Task: estimate the LC-ωPBE-D3(BJ)/SMD//B3LYP-D4 result for Ge-Si bond breaking by F⁻(aq) in SiGe modeled as a Ge(SiH₃)(OH)₂-SiH₃ cluster (2 further explicit waters, etchant at 1 mol/L, associative path) (remark: this method missed its lab check; ωB97M-V's barriers for Ge and SiGe are far above those from measured etch rates).
Answer: Gibbs free energy of activation ΔG‡ at 25 °C for the greatest climb from the reactants or any previously reached minimum 126.0 kJ/mol and log10(k_Eyring/s⁻¹) per bond at 25 °C with 1 mol/L etchant -9.3

Q: What does r²SCAN-D4//ωB97X-D3(BJ) give for the Fe–H bond in gas-phase FeH (remark: not checked against measurements)?
A: The bond dissociation energy at 0 K is 2.31 eV.

Task: estimate the HSE result for the Zn(Si)–Oᵢ complex in c-elemental silicon (in its lowest form at each charge).
Answer: (0/-) defect level above the top of the valence band 0.97 eV, ∂(ε(0/-1) − E_VBM)/∂P 43 meV/GPa and rate of change with pressure of E_C − E_T for the (0/-1) level -61 meV/GPa

Q: What does G0W0 from r²SCAN + r²SCAN relaxation energies give for a Ge(Hf) center in ordered Hf₀.₅Zr₀.₅O₂ (Cmmm) (remark: the host's gap may be too narrow; not converged with the cell's size; not checked against measurements)?
A: The (0/2-) defect level above the top of the valence band is 4.09 eV.

Q: What does r²SCAN on r²SCAN+rVV10 geometries give for reacted MoO2Cl2 (split into ClMoO2 (on O and Y) and Cl (on Y)) on (111)-oriented bixbyite Y₂O₃ with a bare surface (coverage 0.52 per nm²) (remark: other products may be lower)?
A: The adsorbate-induced vacuum level shift relative to the adsorbate-free surface is 0.90 eV.

Q: What does r²SCAN give for a Zn atom (bonded to 6 O; 2.73 Å from the defect) at interstitial H (charge +1; as a hydroxyl; nearest metals Zn at 2.4 Å, In at 2.4 Å, Zn at 2.5 Å, Zn at 2.7 Å and Zn at 2.7 Å) in amorphous In-Ga-Zn oxide (In:Ga:Zn = 1:3:2) (remark: such values missed their lab check; a learned potential made the glass)?
A: The QCC C_Q for Zn-67 is 12.1 MHz and the asymmetry parameter η of the electric field gradient tensor is 0.79.

Task: estimate the r²SCAN ΔSCF on r²SCAN+rVV10 geometries result for a Cl atom (bonded to H, and to W of the surface) of intact adsorbed HCl on bare W(110) slab (coverage 0.88 per nm²) (remark: its lab check passed, but had no case like this; at best metastable, as a reacted form is lower).
Answer: binding energy of the Cl 2p3/2 photoemission line (zero at the Fermi level, calibrated using one measured line) 200.75 eV

Q: What does r²SCAN give for an O vacancy holding two H in amorphous InGaZnO4 (remark: a learned potential made the glass; not checked against measurements)?
A: The σ(ΔE) over sites per H for vacancy filling from H₂(g), q_empty = 0, q_filled = 0, E_F = E_CBM is 0.16 eV and the σ(ΔE) over sites per H for vacancy filling from H₂(g), q_empty = +2, q_filled = 0, E_F = E_CBM is 0.24 eV.

Task: estimate the CCSD(T) with measured sublimation enthalpies result for the reaction RuCp2(g) + 25 O3(g) → Ru(s) + 10 CO2(g) + 25 O2(g) + 5 H2O(g).
Answer: Δ_rH(298 K) -93.04 eV

Q: What does rev-vdW-DF2 give for Ni(CO)4 adsorbed on Al/Ni-terminated NiAl(110) precovered with 22.4 Ni per nm² (0.94 nm² cell) (remark: this method missed its lab check on clean surfaces; the surface itself rearranges; an adsorbed state may be short-lived; it may split as it lands; it binds differently on the clean surface)?
A: The ΔΔE_ads vs. clean surface (positive = weaker binding) is -2.20 eV.

Task: estimate the rev-vdW-DF2 result for an ordered monolayer of the sulfonic acid C18H38O3S (R-SO3H → RSO3* + ½ H2, R = octadecyl) on bare Cu(100) (4.51 molecules per nm², 2 per cell) (remark: this kind of calculation missed its lab check; such changes were mostly too negative).
Answer: change in work function after coating (Δφ) -1.17 eV

Q: What does RPBE//rev-vdW-DF2 give for the reaction Mo(acac)2* + O* → Mo(acac)* + CH3C(O)2CHC(CH3)O* on Mo(110) (acac: acetylacetonate) (remark: this method puts whole depositions too far uphill)?
A: The surface reaction energy ΔE, each adsorbate in its own cell is 1.09 eV.

Task: estimate the transition-state theory on HSE06-D3(BJ)//r²SCAN+rVV10 result for the reaction O-H* + GeH4 → O-GeH3* + H2 on dried amorphous SiO2, with strained, exposed Si and 1.4 free OH per nm² (1.45 nm² cell, gas at 10 Pa) (remark: r2SCAN+rVV10 missed its lab check on sticking probabilities; one patch of a glass that a learned potential made; the slab has a lower form; with estimated vibrations).
Answer: common logarithm of the net per-site reaction rate in s⁻¹ at 150 °C, competition from other reactions ignored -18.0, common logarithm of the net per-site reaction rate in s⁻¹ at 250 °C, competition from other reactions ignored -14.3, common logarithm of the net per-site reaction rate in s⁻¹ at 350 °C, competition from other reactions ignored -11.8 and common logarithm of the net per-site reaction rate in s⁻¹ at 450 °C, competition from other reactions ignored -10.0

Q: What does HSE06//r²SCAN+rVV10 give for 4H-SiC(000-1), with one H on each top C atom (remark: a thin slab's edges, which may be those of its other face)?
A: The valence-band maximum (VBM) referenced to the vacuum level is -4.45 eV.

Task: estimate the r²SCAN+rVV10 result for wurtzite-type AlN with magnesium substituted on 8.33% and hafnium on 8.33% of the cation sites ((0001) film at -2% biaxial strain, one quasi-random Al40Mg4Hf4N48 cell, single domain) (remark: not checked against measurements).
Answer: elastic modulus C11 388 GPa, elastic modulus C12 167 GPa, elastic modulus C13 120 GPa, elastic modulus C33 360 GPa and elastic modulus C44 99 GPa

Task: estimate the r²SCAN+rVV10 result for the reaction PH3(g) → PH2* + H* (dissociative adsorption) at the two atoms of one dimer (bare Si and bare Si) on adsorbate-free Si(001)-2×1 with one P atom on the nearest crystallographically similar top site not bonded to the site (2.36 nm² cell).
Answer: new P-Si bond length in the product 2.27 Å and new H-Si bond length in the product 1.49 Å

Q: What does r²SCAN+rVV10 give for h-BN-like ZnO with 16.7% Mg substitution on the cation sublattice, layers constrained to be planar (clamped to the wurtzite phase's (0001) plane at +2% biaxial strain, one quasi-random Zn40Mg8O48 cell)?
A: The average effective coordination number of Zn is 3.6, the average bond length of Zn is 1.933 Å, the average effective coordination number of Mg is 4.2, the average bond length of Mg is 1.962 Å, the average effective coordination number of O is 3.7 and the average bond length of O is 1.938 Å.

Q: What does r²SCAN give for P21/c HfO₂ with 3.12% of the cations replaced by Sn (stress-free, one quasi-random Hf31SnO64 cell) (remark: not checked against measurements)?
A: The mean optical dielectric constant is 4.54.

Task: estimate the r²SCAN result for an O atom (bonded to 1 In and 3 Zn; 2.77 Å from the defect) at interstitial H (charge +1; as a hydroxyl; nearest metals Zn at 2.5 Å, Zn at 2.5 Å, Zn at 2.6 Å, Zn at 2.6 Å and Zn at 2.6 Å) in amorphous In-Zn oxide (In:Zn = 1:3) (remark: such values missed their lab check; a learned potential made the glass; includes a lasting rearrangement of the glass; the sign means little, as η is near 1).
Answer: C_Q (e²qQ/h) of ¹⁷O -1.83 MHz and asymmetry parameter η of the electric field gradient tensor 0.90

Q: What does r²SCAN-D4//ωB97X-D3(BJ) give for the gas-phase electron-impact dissociative ionization Ti(SH)₂ + e⁻ → SH⁺ + Ti(SH) + 2e⁻ (remark: not checked against measurements)?
A: The reaction threshold energy from thermochemistry at 0 K is 14.08 eV.

Q: What does r²SCAN + dilute-defect thermodynamics give for Ni on Al's site in Ni5Al3 (Cmmm) (the 4j Al site, with the a axis shorter than b) (remark: not checked against measurements)?
A: The E_f,eff (low T, stoichiometric composition) is 1.02 eV.

Task: estimate the r²SCAN+rVV10 result for a substrate-free HfO₂ film with a thickness of 6 cation layers, cut parallel to the (001) plane of the polar Pca21 crystal (polar axis c, with 1 HCl taken up on each face per 26 Å² cell, faces named by its polarization as cut) (remark: not checked against measurements; the film left that phase as it relaxed, and what it became depends on the search; sensitive to the arrangement of H).
Answer: vacuum level difference between the polar faces (positive minus negative) 0.57 eV

Q: What does HSE give for a N(O) center in monoclinic gallium sesquioxide (on the O site with 3 Ga neighbours at a mean 1.91 Å, net spin 1 μB at charge +2 and 0 μB at charge +1, in a metastable form at charge +1) (remark: the host also self-traps holes; from an extrapolated curve; such barriers missed their lab check, and real ones can be far lower)?
A: The height of the crossing point above the initial-state minimum in the configuration coordinate diagram, hole capture at q = +1 is 0.01 eV.

Task: estimate the PBEsol on r²SCAN geometries result for an N vacancy (in the electrode's outer plane; nearest its centre are O at 0.1 Å, Ti at 2.2 Å and Ti at 2.2 Å) in a stack of TiN(001)/a-HfO₂/TiN(001) MIM structure with 5.2 added oxygen atoms per nm² (remark: atoms' shifts narrowly missed their lab check; one small model of the interface; the stack has a lower, rebuilt form; atoms move off their sites).
Answer: initial-state N 1s core-level shift (CLS) in binding energy due to the defect for a single atom at 3.0 Å from its centre (higher in value of 2 inequivalent sites there) 0.17 eV, initial-state O 1s XPS shift produced by the defect at a single atomic site 3.0 Å from its center 0.15 eV and initial-state Hf 4f XPS shift produced by the defect at a single atomic site 3.0 Å from its center 0.00 eV